Calculated properties

According to harmonic transition-state theory on r²SCAN+rVV10//rev-vdW-DF2, Rh(211): cyclo[CH2CH2CH2CH2CH2CH2CHCH]* → cyclo[CH2CH2CH2CHCH2CH2CHCH]* + H* (remark: the same calculation in rev-vdW-DF2 missed its lab check on barriers; the slab's lower magnetic state isn't used) has a log10 of the forward rate constant in s⁻¹ (200 °C) of 7.8, a log10 of the forward rate constant in s⁻¹ (300 °C) of 8.6, a log10 of the forward rate constant in s⁻¹ (400 °C) of 9.1, a log10 of the backward rate constant in s⁻¹ (300 °C, per site at unit coverages) of 6.4 and a log10 of the reaction probability per collision from the gas (300 °C) of 0.0.
At the harmonic transition-state theory on RPBE//rev-vdW-DF2 level, the reaction SiH2Br* → SiH2* + Br* on Si-terminated Mo3Si(110) shows a log10 of the forward rate constant in s⁻¹ (200 °C) of 11.6, a log10 of the forward rate constant in s⁻¹ (300 °C) of 11.7, a log10 of the forward rate constant in s⁻¹ (400 °C) of 11.8 and a log10 of the backward rate constant in s⁻¹ (300 °C, per site at unit coverages) of 11.1.